First-principles data

## ZnSn2CuO4 (P4mm, no. 99)
SevenNet-l3i5 (machine-learned potential) results
polycrystalline shear modulus in the Voigt-Reuss-Hill approximation: 22.31 GPa
polycrystalline Young's modulus (Hill): 61.04 GPa
Poisson's ratio (Voigt–Reuss–Hill average): 0.368
longitudinal acoustic velocity (polycrystalline average): 4.403 km s⁻¹
transverse elastic wave velocity in the polycrystal: 2.013 km s⁻¹
elastic-constant Debye temperature TD: 266.8 K

## Ru4GeSi3 (R3, no. 146), +1.5% axial strain in the [0001] direction
HSE06@PBE results
remark: doubtful: the step to a band edge, which was taken from another method's bands, may not hold here
calculated smallest valence-to-conduction band gap at the same k-point: 0.320 eV